Computed values

Calculations on an I atom (bonded to 2 Ni of the surface) of reacted HfI4 (split into HfI2 (on Ni and Si), I (on Ni) and I (on Si)) on NiSi(010) (clean surface, Pnma indexing, b = shortest axis) (adsorbate coverage of 0.89 per nm²) with PBEsol ΔSCF on r2SCAN+rVV10 geometries (remark: its lab check passed, but had no case like this; the thin slab distorts; the surface is metastable, as it has a lower form; other products may be lower) yield a core-level I 3d5/2 binding energy (from the Fermi level, calibrated to one measured line) of 619.01 eV.
Calculations on an I atom (bonded to Hf, and to Co and Si of the surface; one of 2 alike) of intact adsorbed HfI4 on CoSi2(111) (bare, Si-Co-Si termination) (adsorbate coverage of 0.91 per nm²) with RPBE ΔSCF on r2SCAN+rVV10 geometries (remark: its lab check passed, but had no case like this; at best metastable, as a reacted form is lower) yield a core-level I 3d5/2 binding energy (from the Fermi level, calibrated to one measured line) of 619.84 eV.